Calculated properties

* isolated slab with 6 metal-atom layers built from bulk P42/nmc Hf₀.₅Zr₀.₅O₂ in the (001) orientation, indexing cell 3.6 × 3.6 × 5.2 Å, alternate-plane Hf/Zr order, adsorbate per face: 2 O as peroxide per 26 Å²: PBEsol on r²SCAN+rVV10 geometries (remark: not checked against measurements; the bare film is only metastable; it may have no barrier to the lower form; only metastable) energy of the peroxide-bearing film minus that of the bare film and the O₂ consumed, per added O 0.224 eV
* freestanding (100)-oriented antipolar Pbca ZrO₂ thin film with a thickness of 6 cation layers, reference cell for hkl: 10.1 × 5.3 × 5.1 Å, adsorbate loading per face: 2 NH₃ per 27 Å²: one-shot HSE06 on r²SCAN+rVV10 orbitals and geometries (remark: not checked against measurements; the bare film is only metastable) ΔE_ads per NH₃ vs. the bare slab (exothermic if negative) -0.974 eV
* isolated slab with 6 metal-atom layers built from bulk ferroelectric Pca21 HfO₂ in the (001) orientation, polar axis c, with 2 × (O added as a peroxide) on each face per 26 Å² cell, faces named by its polarization as cut: LDA on r²SCAN+rVV10 geometries (remark: not checked against measurements; the film left that phase as it relaxed, and what it became depends on the search; rough, as the bare film leaves this phase) energy of the peroxide-bearing film minus that of the bare film and the O₂ consumed, per added O -0.098 eV